Relaxed structures from a DFT study of a Ga vacancy near the interface of pseudomorphic Al0.25Ga0.75N on GaN(0001)

They can include metastable forms and reference structures, such as a clean host or a free molecule. Learned potentials proposed many of the starting structures, and made any amorphous part.

A periodic cell (Al20Ga139N160, charge +3), relaxed in r2SCAN:
319
Lattice="12.7344 0 0 0 11.0283 0 0 0 25.7721" pbc="T T T"
N 3.131 1.828 0.708
N 6.335 1.833 0.716
N 9.497 1.839 0.652
N 12.711 1.826 0.691
N 4.767 4.596 0.714
N 7.949 4.583 0.709
N 6.357 7.348 0.665
N 9.553 7.325 0.718
N 12.727 7.338 0.678
N 3.163 7.356 0.726
N 4.752 10.103 0.718
N 7.946 10.093 0.709
N 11.121 10.065 0.713
N 1.559 4.56 0.757
N 11.166 4.551 0.755
N 1.566 10.141 0.76
Ga 11.103 0.898 0.857
Ga 4.735 0.912 1.33
Ga 7.916 0.898 1.303
Ga 3.188 3.672 1.34
Ga 6.352 3.673 1.335
Ga 9.537 3.675 1.307
Ga 1.582 6.416 1.333
Ga 4.768 6.44 1.33
Ga 7.936 6.427 1.313
Ga 11.152 6.407 1.334
Ga 0 9.162 1.315
Ga 6.341 9.175 1.326
Ga 9.516 9.157 1.317
Ga 1.534 0.951 1.381
Ga 0.002 3.606 1.393
Ga 3.162 9.195 1.353
N 4.708 0.922 3.293
N 7.934 0.893 3.271
N 3.231 3.696 3.293
N 6.376 3.673 3.295
N 9.567 3.66 3.272
N 11.18 6.342 3.302
N 1.59 6.386 3.295
N 7.948 6.433 3.278
N 4.768 6.465 3.29
N 0 9.172 3.28
N 3.115 9.249 3.311
N 6.346 9.199 3.288
N 9.53 9.156 3.282
N 1.377 1.153 3.453
N 0.108 3.371 3.455
Ga 6.29 1.843 3.935
Ga 4.798 4.631 3.94
Ga 7.933 4.625 3.936
Ga 9.552 7.261 3.936
Ga 3.169 7.373 3.937
Ga 6.356 7.367 3.939
Ga 4.749 10.114 3.942
Ga 7.931 10.084 3.947
N 0.126 1.907 3.983
Ga 3.171 1.906 3.977
Ga 9.241 1.99 4.03
Ga 11.181 4.487 3.969
Ga 1.662 4.557 3.972
Ga 0.029 7.28 3.95
Ga 11.132 9.752 4.032
Ga 1.525 10.171 3.972
N 0.102 1.894 5.566
N 6.396 1.843 5.875
N 9.57 1.844 5.863
N 3.233 1.867 5.9
N 1.644 4.622 5.897
N 4.809 4.613 5.885
N 7.988 4.598 5.876
N 11.171 4.589 5.887
N 0.017 7.362 5.884
N 3.199 7.372 5.881
N 6.387 7.36 5.883
N 9.575 7.354 5.875
N 1.598 10.13 5.891
N 4.789 10.121 5.885
N 7.971 10.109 5.881
N 11.16 10.113 5.864
Ga 11.206 0.95 6.407
Ga 1.649 0.943 6.482
Ga 4.806 0.922 6.548
Ga 0.056 3.708 6.482
Ga 6.388 3.685 6.54
Ga 4.793 6.448 6.538
Ga 7.969 6.441 6.54
Ga 11.164 6.439 6.54
Ga 1.624 6.455 6.548
Ga 3.205 9.202 6.538
Ga 6.369 9.19 6.541
Ga 7.956 0.9 6.555
Ga 3.231 3.701 6.559
Ga 9.574 3.708 6.557
Ga 0.041 9.187 6.559
Ga 9.536 9.184 6.554
N 1.6 0.94 8.422
N 11.188 0.941 8.364
N 0.025 3.668 8.424
N 4.798 0.926 8.481
N 7.983 0.924 8.476
N 3.21 3.689 8.486
N 6.389 3.683 8.479
N 9.57 3.682 8.474
N 1.607 6.443 8.481
N 4.791 6.445 8.478
N 7.979 6.44 8.476
N 11.162 6.436 8.472
N 0.015 9.198 8.476
N 3.197 9.203 8.477
N 6.384 9.198 8.478
N 9.57 9.199 8.476
Ga 0.022 1.846 9.11
Ga 3.201 1.848 9.117
Ga 6.386 1.848 9.137
Ga 9.586 1.839 9.1
Ga 1.613 4.601 9.12
Ga 4.798 4.61 9.138
Ga 7.976 4.604 9.136
Ga 11.17 4.596 9.116
Ga 0.016 7.356 9.134
Ga 3.201 7.362 9.135
Ga 6.383 7.359 9.132
Ga 9.57 7.352 9.134
Ga 1.609 10.128 9.117
Ga 4.793 10.117 9.135
Ga 7.97 10.113 9.137
Ga 11.164 10.133 9.102
N 0.012 1.84 11.049
N 9.574 1.838 11.041
N 11.158 10.127 11.046
N 3.194 1.841 11.057
N 6.384 1.841 11.075
N 1.603 4.6 11.062
N 4.789 4.603 11.077
N 7.979 4.601 11.074
N 11.16 4.599 11.057
N 0.012 7.36 11.068
N 3.196 7.356 11.075
N 6.382 7.357 11.07
N 9.567 7.355 11.072
N 1.602 10.123 11.058
N 4.791 10.115 11.075
N 7.971 10.115 11.073
Ga 1.605 0.927 11.718
Ga 4.786 0.925 11.721
Ga 7.979 0.926 11.717
Ga 11.157 0.926 11.719
Ga 0.014 3.679 11.707
Ga 3.195 3.679 11.717
Ga 6.382 3.682 11.716
Ga 9.569 3.675 11.713
Ga 1.602 6.438 11.721
Ga 4.79 6.441 11.726
Ga 7.971 6.439 11.726
Ga 11.158 6.436 11.721
Ga 0.011 9.2 11.712
Ga 3.193 9.198 11.71
Ga 6.38 9.193 11.726
Ga 9.568 9.198 11.706
N 0.008 3.676 13.645
N 3.189 9.194 13.649
N 9.562 9.194 13.646
N 1.629 0.941 13.669
N 4.752 0.941 13.672
N 8.002 0.941 13.669
N 11.121 0.94 13.668
N 3.191 3.643 13.669
N 9.561 3.64 13.666
N 6.376 3.679 13.653
N 1.568 6.452 13.672
N 4.814 6.455 13.676
N 7.937 6.454 13.676
N 11.182 6.451 13.671
N 0.006 9.159 13.665
N 6.376 9.158 13.676
Ga 0.008 1.841 14.297
Al 3.19 1.841 14.281
Ga 6.376 1.84 14.294
Al 9.56 1.84 14.282
Ga 1.599 4.596 14.294
Ga 4.783 4.597 14.295
Ga 7.969 4.596 14.295
Ga 11.151 4.595 14.294
Al 0.007 7.355 14.279
Ga 3.19 7.356 14.295
Al 6.375 7.354 14.285
Ga 9.56 7.356 14.294
Ga 1.598 10.113 14.295
Ga 4.782 10.112 14.295
Ga 7.969 10.112 14.294
Ga 11.151 10.112 14.296
N 3.185 1.838 16.174
N 9.556 1.837 16.176
N 6.371 1.873 16.25
N 1.563 4.577 16.249
N 4.809 4.577 16.249
N 7.933 4.576 16.25
N 11.177 4.576 16.25
N 0.003 7.354 16.172
N 3.186 7.388 16.249
N 6.37 7.352 16.177
N 9.555 7.389 16.249
N 4.746 10.091 16.249
N 0.002 1.873 16.252
N 1.624 10.092 16.25
N 7.994 10.092 16.25
N 11.115 10.092 16.251
Al 0.003 3.675 16.85
Al 6.369 3.676 16.847
Ga 11.152 6.437 16.849
Al 3.185 9.19 16.848
Al 9.554 9.19 16.85
Ga 1.6 0.923 16.853
Ga 4.771 0.922 16.85
Ga 7.968 0.923 16.853
Ga 11.139 0.922 16.855
Ga 3.186 3.669 16.851
Ga 9.553 3.668 16.853
Ga 1.588 6.437 16.851
Ga 4.783 6.436 16.852
Ga 7.956 6.436 16.85
Ga 0.002 9.182 16.854
Ga 6.369 9.183 16.851
N 6.363 3.674 18.743
N 12.733 3.672 18.748
N 3.181 9.187 18.744
N 9.55 9.187 18.748
N 1.621 0.936 18.818
N 4.738 0.935 18.812
N 7.989 0.936 18.817
N 11.107 0.934 18.822
N 3.181 3.636 18.812
N 9.549 3.634 18.817
N 1.557 6.449 18.814
N 4.804 6.449 18.814
N 7.924 6.449 18.812
N 11.175 6.449 18.812
N 6.363 9.15 18.813
N 12.731 9.148 18.819
Al 3.182 1.837 19.408
Ga 6.36 1.842 19.405
Al 9.547 1.835 19.413
Ga 12.731 1.841 19.411
Ga 1.587 4.59 19.407
Ga 4.776 4.59 19.409
Ga 7.949 4.589 19.405
Ga 11.146 4.59 19.404
Al 6.363 7.349 19.407
Al 12.733 7.346 19.411
Ga 3.18 7.356 19.41
Ga 9.549 7.352 19.405
Ga 1.596 10.102 19.406
Ga 4.765 10.104 19.409
Ga 7.959 10.102 19.404
Ga 11.135 10.101 19.412
N 3.176 1.836 21.306
N 9.543 1.833 21.321
N 6.358 7.347 21.304
N 12.73 7.343 21.312
N 6.353 1.871 21.375
N 12.725 1.869 21.393
N 1.555 4.571 21.377
N 4.798 4.571 21.379
N 7.917 4.57 21.375
N 11.17 4.572 21.375
N 3.175 7.386 21.381
N 9.546 7.379 21.376
N 1.619 10.084 21.376
N 4.731 10.087 21.379
N 7.981 10.082 21.374
N 11.104 10.083 21.394
Ga 1.6 0.913 21.954
Ga 4.756 0.918 21.968
Ga 7.943 0.913 21.951
Ga 11.126 0.915 21.961
Ga 3.176 3.664 21.973
Al 6.356 3.671 21.965
Ga 9.543 3.676 21.956
Al 12.73 3.679 21.959
Ga 1.584 6.427 21.971
Ga 4.772 6.432 21.965
Ga 7.942 6.431 21.96
Ga 11.143 6.429 21.967
Ga 0.004 9.171 21.959
Al 3.175 9.184 21.974
Ga 6.353 9.176 21.96
Al 9.534 9.176 21.957
N 1.623 0.929 23.932
N 4.716 0.934 23.944
N 7.962 0.927 23.926
N 9.543 3.643 23.935
N 6.353 3.669 23.871
N 12.729 3.679 23.867
N 1.552 6.437 23.948
N 4.796 6.45 23.936
N 7.91 6.447 23.933
N 11.171 6.436 23.946
N 0.005 9.134 23.943
N 6.348 9.144 23.932
N 3.163 9.187 23.884
N 9.527 9.167 23.866
N 11.09 0.926 23.99
N 3.169 3.626 23.952
Ga 6.337 1.838 24.517
Ga 0.024 1.854 24.454
Al 9.493 1.851 24.475
Ga 1.581 4.584 24.542
Ga 4.767 4.593 24.521
Ga 7.935 4.592 24.512
Ga 11.147 4.58 24.532
Al 6.352 7.347 24.528
Ga 9.538 7.329 24.518
Al 12.732 7.331 24.537
Ga 3.174 7.351 24.529
Ga 11.126 10.045 24.458
Ga 1.589 10.111 24.539
Ga 4.757 10.101 24.524
Ga 7.938 10.094 24.509
Al 3.167 1.832 24.551

A periodic cell (Al20Ga139N160, charge +3), relaxed in r2SCAN:
319
Lattice="12.7344 0 0 0 11.0283 0 0 0 25.7721" pbc="T T T"
N 0.024 1.806 0.706
N 3.183 1.822 0.656
N 6.364 1.825 0.708
N 9.53 1.836 0.661
N 4.763 4.576 0.713
N 7.947 4.582 0.708
N 0 7.322 0.67
N 3.171 7.32 0.716
N 6.358 7.34 0.663
N 9.552 7.33 0.713
N 1.594 10.078 0.693
N 4.766 10.089 0.708
N 7.959 10.092 0.707
N 11.14 10.059 0.709
N 1.547 4.537 0.771
N 11.16 4.554 0.757
Ga 11.145 0.894 0.867
Ga 4.759 0.903 1.32
Ga 7.942 0.899 1.3
Ga 3.18 3.639 1.333
Ga 6.351 3.662 1.327
Ga 9.535 3.678 1.307
Ga 1.584 6.396 1.331
Ga 4.774 6.416 1.325
Ga 7.938 6.427 1.309
Ga 11.151 6.417 1.317
Ga 0.028 9.153 1.299
Ga 3.181 9.162 1.338
Ga 6.353 9.169 1.319
Ga 9.531 9.164 1.31
Ga 1.625 0.877 1.376
Ga 12.714 3.586 1.393
N 1.663 0.864 3.255
N 4.789 0.906 3.284
N 7.981 0.911 3.272
N 3.179 3.652 3.3
N 6.363 3.668 3.292
N 9.533 3.708 3.281
N 1.581 6.365 3.3
N 4.78 6.416 3.289
N 7.945 6.449 3.277
N 11.152 6.43 3.291
N 3.186 9.144 3.297
N 0.031 9.154 3.27
N 6.375 9.191 3.285
N 9.548 9.197 3.28
N 12.676 3.493 3.52
Ga 3.147 1.801 3.895
Ga 6.321 1.84 3.922
Ga 4.766 4.587 3.93
Ga 7.897 4.643 3.931
Ga 0.038 7.3 3.943
Ga 3.189 7.325 3.923
Ga 9.524 7.323 3.928
Ga 6.346 7.362 3.929
Ga 1.617 10.147 3.895
Ga 4.765 10.099 3.911
Ga 7.943 10.105 3.938
Ga 9.276 2.021 4.03
Ga 1.639 4.554 3.993
Ga 11.062 4.652 3.986
Ga 11.175 9.767 4.01
N 12.311 2.289 4.168
N 12.461 2.19 5.439
N 3.201 1.869 5.872
N 6.378 1.86 5.873
N 9.52 1.877 5.885
N 1.631 4.645 5.917
N 4.782 4.605 5.883
N 7.957 4.622 5.878
N 11.107 4.673 5.905
N 0.006 7.381 5.888
N 3.195 7.361 5.878
N 6.368 7.368 5.88
N 9.546 7.394 5.873
N 1.597 10.114 5.869
N 4.78 10.127 5.874
N 7.957 10.133 5.88
N 11.16 10.139 5.853
Ga 11.109 0.946 6.44
Ga 4.814 0.928 6.529
Ga 6.367 3.698 6.54
Ga 0.011 3.852 6.53
Ga 4.785 6.44 6.534
Ga 7.951 6.462 6.539
Ga 3.222 9.175 6.528
Ga 6.362 9.198 6.532
Ga 9.519 9.213 6.549
Ga 1.841 0.804 6.586
Ga 7.927 0.92 6.558
Ga 3.208 3.699 6.556
Ga 9.534 3.739 6.57
Ga 1.616 6.482 6.555
Ga 11.132 6.507 6.556
Ga 0.034 9.204 6.554
N 11.172 0.956 8.375
N 0.004 3.696 8.443
N 1.597 0.941 8.454
N 4.784 0.937 8.471
N 7.968 0.937 8.48
N 3.193 3.695 8.488
N 6.375 3.694 8.481
N 9.554 3.7 8.486
N 1.595 6.458 8.488
N 4.781 6.45 8.477
N 7.968 6.455 8.477
N 11.146 6.462 8.485
N 0.005 9.212 8.476
N 3.189 9.209 8.473
N 6.374 9.209 8.473
N 9.561 9.219 8.475
Ga 0.004 1.866 9.106
Ga 3.21 1.87 9.142
Ga 6.374 1.859 9.139
Ga 9.563 1.858 9.111
Ga 1.607 4.619 9.133
Ga 4.787 4.619 9.139
Ga 7.957 4.621 9.142
Ga 11.143 4.623 9.134
Ga 0.005 7.371 9.143
Ga 3.196 7.367 9.139
Ga 6.371 7.371 9.131
Ga 9.553 7.374 9.141
Ga 1.599 10.11 9.142
Ga 4.785 10.126 9.133
Ga 7.958 10.126 9.138
Ga 11.154 10.142 9.111
N 0.006 1.85 11.042
N 9.566 1.849 11.047
N 3.188 1.85 11.068
N 6.374 1.849 11.075
N 1.597 4.609 11.069
N 4.779 4.61 11.078
N 7.968 4.611 11.078
N 11.149 4.611 11.067
N 0.004 7.37 11.073
N 3.189 7.364 11.077
N 6.373 7.366 11.069
N 9.557 7.367 11.076
N 1.595 10.127 11.07
N 4.783 10.124 11.072
N 7.963 10.124 11.073
N 11.152 10.136 11.05
Ga 1.597 0.935 11.723
Ga 4.782 0.93 11.729
Ga 7.97 0.934 11.722
Ga 11.15 0.936 11.722
Ga 0.006 3.689 11.711
Ga 3.189 3.69 11.727
Ga 6.373 3.69 11.72
Ga 9.558 3.686 11.72
Ga 1.595 6.449 11.728
Ga 4.784 6.448 11.729
Ga 7.962 6.449 11.73
Ga 11.149 6.449 11.729
Ga 0.001 9.207 11.724
Ga 3.192 9.203 11.718
Ga 6.373 9.2 11.728
Ga 9.559 9.209 11.712
N 0.003 3.681 13.646
N 9.558 9.2 13.648
N 1.624 0.946 13.669
N 4.748 0.945 13.675
N 7.997 0.946 13.67
N 11.118 0.946 13.667
N 3.186 3.648 13.673
N 9.556 3.646 13.668
N 6.372 3.684 13.654
N 1.564 6.458 13.674
N 4.81 6.459 13.676
N 7.933 6.459 13.677
N 11.177 6.457 13.675
N 0.002 9.165 13.671
N 3.186 9.199 13.652
N 6.372 9.163 13.675
Ga 0.004 1.846 14.301
Al 3.187 1.845 14.284
Ga 6.373 1.845 14.299
Al 9.556 1.845 14.285
Ga 1.594 4.601 14.299
Ga 4.779 4.602 14.3
Ga 7.964 4.601 14.299
Ga 11.146 4.6 14.298
Al 0.003 7.36 14.284
Ga 3.187 7.359 14.299
Al 6.371 7.359 14.287
Ga 9.555 7.361 14.299
Ga 1.595 10.117 14.299
Ga 4.779 10.116 14.3
Ga 7.965 10.117 14.298
Ga 11.146 10.118 14.301
N 3.184 1.839 16.174
N 9.555 1.839 16.175
N 6.371 1.874 16.249
N 1.561 4.578 16.249
N 4.808 4.578 16.249
N 7.932 4.578 16.25
N 11.176 4.578 16.249
N 0.002 7.355 16.174
N 3.185 7.388 16.249
N 6.37 7.353 16.176
N 9.554 7.39 16.25
N 1.623 10.093 16.25
N 4.746 10.092 16.249
N 7.993 10.094 16.25
N 0.001 1.874 16.251
N 11.114 10.094 16.251
Al 6.369 3.677 16.849
Al 3.185 9.19 16.849
Ga 1.6 0.924 16.856
Ga 4.771 0.923 16.852
Ga 7.968 0.924 16.855
Ga 11.138 0.924 16.858
Al 0.002 3.676 16.852
Ga 3.185 3.67 16.853
Ga 9.553 3.669 16.856
Ga 1.587 6.437 16.853
Ga 4.783 6.437 16.854
Ga 7.955 6.437 16.854
Ga 11.151 6.438 16.853
Ga 0.001 9.184 16.856
Ga 6.369 9.184 16.853
Al 9.553 9.191 16.852
N 0 3.669 18.746
N 6.367 3.672 18.742
N 3.184 9.184 18.741
N 9.553 9.185 18.747
N 1.624 0.934 18.815
N 4.742 0.933 18.809
N 7.994 0.934 18.815
N 11.11 0.933 18.82
N 3.183 3.634 18.809
N 9.551 3.632 18.816
N 1.559 6.446 18.81
N 4.808 6.447 18.811
N 7.927 6.447 18.812
N 11.176 6.446 18.811
N 6.367 9.147 18.81
N 12.733 9.146 18.816
Ga 0 1.839 19.413
Al 3.185 1.834 19.407
Ga 6.365 1.84 19.405
Al 9.551 1.833 19.415
Ga 1.588 4.587 19.408
Ga 4.779 4.587 19.409
Ga 7.952 4.587 19.408
Ga 11.148 4.587 19.408
Al 0.001 7.342 19.41
Al 6.366 7.346 19.407
Ga 3.183 7.351 19.409
Ga 9.551 7.35 19.407
Ga 1.6 10.099 19.405
Ga 4.769 10.1 19.405
Ga 7.963 10.1 19.406
Ga 11.137 10.1 19.413
N 3.184 1.831 21.301
N 9.552 1.828 21.32
N 0 7.334 21.307
N 6.364 7.341 21.302
N 6.364 1.866 21.37
N 12.732 1.863 21.388
N 1.558 4.564 21.372
N 4.803 4.565 21.374
N 7.923 4.566 21.374
N 11.175 4.566 21.375
N 3.18 7.375 21.374
N 9.551 7.375 21.375
N 1.626 10.076 21.369
N 4.74 10.079 21.369
N 7.988 10.078 21.372
N 11.109 10.08 21.389
Ga 1.607 0.906 21.951
Ga 4.767 0.909 21.96
Ga 7.954 0.909 21.953
Ga 11.136 0.911 21.966
Al 0 3.671 21.962
Ga 3.18 3.659 21.969
Al 6.361 3.665 21.965
Ga 9.548 3.669 21.959
Ga 1.588 6.418 21.97
Ga 4.778 6.424 21.964
Ga 7.947 6.427 21.96
Ga 11.148 6.423 21.967
Ga 0.008 9.164 21.952
Al 3.185 9.174 21.964
Ga 6.361 9.171 21.96
Al 9.542 9.173 21.957
N 1.638 0.915 23.919
N 4.737 0.921 23.925
N 7.98 0.922 23.926
N 3.172 3.622 23.94
N 9.548 3.636 23.937
N 6.359 3.661 23.867
N 12.732 3.667 23.87
N 1.557 6.422 23.945
N 4.805 6.437 23.931
N 7.916 6.44 23.93
N 11.175 6.428 23.945
N 0.008 9.119 23.924
N 6.362 9.136 23.927
N 3.183 9.167 23.863
N 9.537 9.164 23.864
N 11.107 0.921 23.989
Ga 0.048 1.841 24.47
Al 3.189 1.822 24.532
Ga 6.351 1.829 24.513
Al 9.513 1.843 24.481
Ga 1.583 4.569 24.546
Ga 4.769 4.58 24.52
Ga 7.939 4.585 24.511
Ga 11.151 4.573 24.533
Al 0.005 7.322 24.53
Ga 3.182 7.336 24.523
Al 6.357 7.339 24.526
Ga 9.543 7.327 24.513
Ga 11.14 10.04 24.456
Ga 1.604 10.085 24.513
Ga 4.766 10.091 24.517
Ga 7.948 10.089 24.507

A periodic cell (Al20Ga139N160, charge +2, net moment 1 μB), relaxed in r2SCAN:
319
Lattice="12.7344 0 0 0 11.0283 0 0 0 25.7721" pbc="T T T"
N 3.126 1.832 0.715
N 6.328 1.831 0.711
N 9.512 1.812 0.674
N 4.768 4.595 0.716
N 7.955 4.574 0.714
N 6.358 7.339 0.668
N 9.547 7.315 0.716
N 12.72 7.347 0.684
N 3.159 7.358 0.73
N 4.746 10.101 0.72
N 7.934 10.085 0.703
N 11.102 10.083 0.723
N 12.639 1.787 0.762
N 11.167 4.55 0.766
N 1.557 4.563 0.767
N 1.56 10.145 0.771
Ga 4.739 0.911 1.331
Ga 7.913 0.894 1.315
Ga 9.54 3.645 1.323
Ga 3.189 3.678 1.341
Ga 6.358 3.667 1.338
Ga 1.569 6.429 1.337
Ga 4.768 6.44 1.332
Ga 7.941 6.414 1.33
Ga 11.146 6.407 1.339
Ga 9.51 9.149 1.33
Ga 6.34 9.169 1.326
Ga 12.705 9.18 1.33
Ga 11.042 0.866 1.391
Ga 1.518 0.963 1.354
Ga 0 3.59 1.37
Ga 3.155 9.2 1.354
N 4.737 0.926 3.293
N 7.931 0.888 3.271
N 9.598 3.591 3.281
N 3.231 3.711 3.298
N 6.384 3.671 3.293
N 11.182 6.347 3.303
N 1.569 6.436 3.299
N 7.967 6.402 3.29
N 4.765 6.465 3.292
N 9.523 9.145 3.282
N 6.333 9.18 3.285
N 12.68 9.238 3.289
N 3.11 9.264 3.313
N 1.386 1.204 3.48
N 0.15 3.361 3.483
Ga 9.594 1.717 3.843
Ga 11.061 10.184 3.848
Ga 6.369 1.837 3.925
Ga 4.824 4.634 3.936
Ga 7.987 4.56 3.925
Ga 6.377 7.348 3.931
Ga 9.564 7.308 3.925
Ga 3.173 7.389 3.932
Ga 12.716 7.363 3.941
Ga 4.757 10.116 3.937
Ga 7.931 10.08 3.913
Ga 3.243 1.922 3.977
Ga 11.146 4.504 3.969
Ga 1.692 4.629 3.972
Ga 1.503 10.149 3.974
N 0.391 2.067 4.089
N 0.173 1.94 5.509
N 9.595 1.837 5.808
N 11.162 10.138 5.811
N 6.401 1.848 5.873
N 3.245 1.875 5.897
N 1.652 4.637 5.894
N 4.814 4.617 5.883
N 7.995 4.594 5.871
N 11.173 4.595 5.885
N 0.015 7.373 5.881
N 3.204 7.379 5.878
N 6.392 7.359 5.879
N 9.577 7.354 5.871
N 1.6 10.133 5.89
N 4.792 10.123 5.883
N 7.973 10.111 5.863
Ga 11.142 0.914 6.437
Ga 1.677 0.932 6.484
Ga 4.829 0.924 6.538
Ga 7.986 0.916 6.499
Ga 0.055 3.745 6.483
Ga 6.4 3.686 6.527
Ga 9.572 3.67 6.51
Ga 7.98 6.436 6.521
Ga 11.16 6.449 6.527
Ga 1.618 6.48 6.538
Ga 4.8 6.454 6.53
Ga 0.003 9.208 6.515
Ga 3.21 9.206 6.532
Ga 6.385 9.194 6.524
Ga 9.56 9.196 6.499
Ga 3.239 3.711 6.554
N 1.605 0.946 8.417
N 7.992 0.929 8.446
N 11.197 0.947 8.38
N 0.031 3.673 8.418
N 9.575 3.679 8.45
N 9.578 9.205 8.448
N 4.802 0.929 8.475
N 3.212 3.694 8.483
N 6.392 3.687 8.472
N 1.61 6.45 8.475
N 4.793 6.448 8.474
N 7.982 6.442 8.466
N 11.165 6.439 8.465
N 0.015 9.205 8.453
N 3.2 9.207 8.473
N 6.388 9.201 8.468
Ga 6.399 1.848 9.117
Ga 9.582 1.847 9.089
Ga 0.029 1.852 9.104
Ga 3.21 1.853 9.111
Ga 1.618 4.61 9.113
Ga 4.806 4.613 9.128
Ga 7.985 4.605 9.115
Ga 11.164 4.599 9.099
Ga 0.016 7.366 9.117
Ga 3.205 7.366 9.127
Ga 6.39 7.363 9.118
Ga 9.572 7.363 9.111
Ga 1.605 10.127 9.102
Ga 4.799 10.119 9.124
Ga 7.981 10.119 9.107
Ga 11.166 10.129 9.092
N 0.017 1.844 11.044
N 9.576 1.841 11.034
N 11.162 4.601 11.046
N 1.603 10.125 11.049
N 11.16 10.128 11.04
N 3.197 1.844 11.052
N 6.388 1.842 11.062
N 1.606 4.604 11.057
N 4.792 4.605 11.071
N 7.983 4.603 11.061
N 0.014 7.364 11.057
N 3.198 7.359 11.07
N 6.385 7.359 11.061
N 9.569 7.36 11.057
N 4.794 10.118 11.068
N 7.974 10.118 11.055
Ga 1.608 0.929 11.711
Ga 4.791 0.928 11.711
Ga 7.982 0.926 11.706
Ga 11.159 0.929 11.708
Ga 0.015 3.683 11.699
Ga 3.198 3.682 11.711
Ga 6.387 3.683 11.704
Ga 9.571 3.678 11.703
Ga 1.603 6.443 11.713
Ga 4.793 6.444 11.718
Ga 7.975 6.441 11.712
Ga 11.159 6.44 11.706
Ga 0.013 9.202 11.704
Ga 3.196 9.201 11.701
Ga 6.385 9.196 11.713
Ga 9.568 9.2 11.693
N 0.009 3.679 13.639
N 6.378 3.68 13.645
N 3.19 9.196 13.643
N 9.562 9.195 13.636
N 1.63 0.942 13.663
N 4.753 0.942 13.665
N 8.002 0.942 13.661
N 11.123 0.942 13.66
N 3.191 3.645 13.664
N 9.562 3.642 13.658
N 1.569 6.454 13.666
N 4.815 6.456 13.671
N 7.939 6.455 13.666
N 11.183 6.453 13.661
N 0.008 9.161 13.659
N 6.377 9.159 13.667
Ga 0.009 1.843 14.291
Al 3.192 1.842 14.277
Ga 6.378 1.842 14.288
Al 9.561 1.842 14.275
Ga 1.6 4.599 14.291
Ga 4.784 4.599 14.29
Ga 7.97 4.598 14.288
Ga 11.152 4.598 14.288
Al 0.007 7.356 14.273
Ga 3.191 7.357 14.291
Al 6.377 7.356 14.278
Ga 9.561 7.357 14.287
Ga 1.599 10.114 14.29
Ga 4.783 10.113 14.289
Ga 7.97 10.113 14.287
Ga 11.151 10.113 14.289
N 3.185 1.839 16.17
N 9.555 1.838 16.168
N 0.002 1.874 16.245
N 6.37 1.873 16.244
N 1.562 4.578 16.246
N 4.808 4.577 16.246
N 7.932 4.577 16.244
N 11.177 4.578 16.243
N 0.002 7.353 16.168
N 3.185 7.389 16.246
N 6.37 7.352 16.171
N 9.555 7.388 16.243
N 1.624 10.093 16.245
N 4.745 10.092 16.245
N 7.993 10.092 16.243
N 11.114 10.092 16.244
Ga 7.967 0.923 16.85
Al 0.002 3.676 16.849
Al 6.369 3.676 16.846
Ga 7.956 6.436 16.85
Al 3.184 9.191 16.848
Ga 6.368 9.184 16.85
Al 9.553 9.19 16.846
Ga 1.599 0.923 16.853
Ga 4.77 0.923 16.851
Ga 11.138 0.922 16.852
Ga 3.185 3.669 16.853
Ga 9.553 3.669 16.851
Ga 1.586 6.437 16.853
Ga 4.782 6.437 16.851
Ga 11.152 6.437 16.851
Ga 0.002 9.183 16.852
N 6.362 3.673 18.742
N 12.73 3.672 18.744
N 3.177 9.188 18.744
N 9.547 9.186 18.741
N 1.619 0.935 18.814
N 4.735 0.935 18.812
N 7.987 0.935 18.81
N 11.105 0.934 18.813
N 3.178 3.635 18.814
N 9.548 3.635 18.811
N 1.554 6.448 18.815
N 4.802 6.449 18.812
N 7.922 6.448 18.81
N 11.173 6.448 18.813
N 6.361 9.15 18.811
N 12.73 9.148 18.814
Al 3.176 1.835 19.416
Ga 6.36 1.841 19.411
Al 9.544 1.835 19.411
Ga 12.729 1.841 19.414
Ga 1.581 4.588 19.417
Ga 4.775 4.588 19.413
Ga 7.949 4.587 19.411
Ga 11.144 4.587 19.415
Al 6.362 7.348 19.409
Al 12.73 7.348 19.418
Ga 3.177 7.356 19.415
Ga 9.547 7.353 19.411
Ga 1.591 10.103 19.416
Ga 4.763 10.103 19.413
Ga 7.959 10.102 19.409
Ga 11.132 10.1 19.412
N 3.167 1.833 21.314
N 9.538 1.832 21.307
N 6.356 7.344 21.304
N 12.725 7.345 21.317
N 6.351 1.868 21.377
N 12.721 1.868 21.383
N 1.547 4.568 21.387
N 4.795 4.57 21.38
N 7.918 4.566 21.377
N 11.168 4.566 21.383
N 3.17 7.386 21.383
N 9.544 7.379 21.377
N 1.611 10.088 21.384
N 4.726 10.085 21.38
N 7.98 10.082 21.375
N 11.099 10.08 21.379
Ga 1.582 0.918 21.98
Ga 4.752 0.917 21.976
Ga 7.95 0.914 21.967
Ga 11.12 0.912 21.965
Ga 3.171 3.663 21.982
Al 6.355 3.669 21.972
Ga 9.542 3.661 21.975
Al 12.724 3.665 21.983
Ga 1.575 6.427 21.982
Ga 4.769 6.432 21.971
Ga 7.942 6.428 21.968
Ga 11.139 6.425 21.977
Al 3.167 9.186 21.982
Ga 6.352 9.175 21.967
Al 9.538 9.178 21.971
Ga 12.724 9.177 21.98
N 4.709 0.934 23.947
N 7.97 0.927 23.934
N 11.08 0.921 23.935
N 9.544 3.623 23.95
N 6.352 3.668 23.872
N 12.721 3.652 23.895
N 4.791 6.449 23.938
N 7.91 6.441 23.934
N 6.343 9.14 23.932
N 3.154 9.188 23.888
N 9.533 9.172 23.873
N 1.595 0.937 23.96
N 3.165 3.627 23.958
N 1.542 6.436 23.956
N 11.168 6.431 23.95
N 12.72 9.144 23.956
Ga 6.343 1.834 24.521
Al 9.527 1.82 24.533
Ga 12.69 1.817 24.531
Ga 1.569 4.577 24.548
Ga 4.768 4.59 24.526
Ga 7.943 4.582 24.524
Ga 11.141 4.573 24.545
Al 6.353 7.342 24.534
Ga 9.537 7.335 24.526
Al 12.72 7.341 24.547
Ga 3.168 7.351 24.535
Ga 1.574 10.111 24.549
Ga 4.753 10.099 24.529
Ga 7.94 10.092 24.517
Ga 11.113 10.094 24.524
Al 3.155 1.831 24.557
